Co4Al3Ge [Pmmm], under uniaxial strain of -2% in the [001] direction
functional: PET-OMat-S (machine-learned potential)
E_strain: 2.050 meV/atom
uniaxial stress (+ tensile, − compressive): -2.707 GPa

HfTaCSi [R3m]
functional: SevenNet-l3i5 (machine-learned potential)
VRH shear modulus G: 78.49 GPa
Young's modulus (Voigt–Reuss–Hill average): 204.4 GPa
c11: 265.0 GPa
c12: 96.64 GPa
c13: 140.8 GPa
c33: 270.1 GPa